O-vacancy defect near the interface of an amorphous Al$_{2}$O$_{3}$ film on amorphous SiO$_{2}$, 2.1 Å deep in the a-Al$_{2}$O$_{3}$ layer measured from interface 1, bonded to 3 Al / TASK (remark: one site in one model; a metastable level in HSE06; an unsure charge correction; a lower structure may be missing; the same calculation in HSE06 missed its lab check) / E$_{t}$ − E$_{v}$ (+2/+1), a-Al$_{2}$O$_{3}$: 3.66 eV